amorphous indium-gallium oxide (1:5 In:Ga), 60 Ga atoms, defect-free, melt-quenched sample 8 by DFT-r2SCAN (remark: not checked against measurements; a learned potential made the glass) → σ of the initial-state Ga 1s CLS over atoms 0.21 eV, most negative Ga 1s core-level binding-energy shift from the average (initial-state approximation) -0.46 eV, maximum initial-state Ga 1s binding-energy shift relative to the mean over these atoms 0.71 eV
Ga2O3 with an amorphous structure, 72 Ga atoms, defect-free, melt-quenched sample 8 by DFT-r2SCAN (remark: not checked against measurements; a learned potential made the glass) → σ of the initial-state Ga 1s CLS over atoms 0.23 eV, most negative Ga 1s core-level binding-energy shift from the average (initial-state approximation) -0.56 eV, maximum initial-state Ga 1s binding-energy shift relative to the mean over these atoms 0.47 eV
amorphous gallium-zinc oxide (1:1 Ga:Zn), 36 Ga atoms, defect-free, melt-quenched sample 5 by DFT-r2SCAN (remark: not checked against measurements; a learned potential made the glass) → σ of the initial-state Ga 1s CLS over atoms 0.25 eV, most negative Ga 1s core-level binding-energy shift from the average (initial-state approximation) -0.45 eV, maximum initial-state Ga 1s binding-energy shift relative to the mean over these atoms 0.43 eV
amorphous indium-gallium oxide (1:2 In:Ga), 48 Ga atoms, defect-free, melt-quenched sample 4 by DFT-r2SCAN (remark: not checked against measurements; a learned potential made the glass) → σ of the initial-state Ga 1s CLS over atoms 0.27 eV, most negative Ga 1s core-level binding-energy shift from the average (initial-state approximation) -0.67 eV, maximum initial-state Ga 1s binding-energy shift relative to the mean over these atoms 0.59 eV
a-InGaZnO (In:Ga:Zn = 2:3:1), 36 Ga atoms, defect-free, melt-quenched sample 7 by DFT-r2SCAN (remark: not checked against measurements; a learned potential made the glass) → σ of the initial-state Ga 1s CLS over atoms 0.26 eV, most negative Ga 1s core-level binding-energy shift from the average (initial-state approximation) -0.67 eV, maximum initial-state Ga 1s binding-energy shift relative to the mean over these atoms 0.54 eV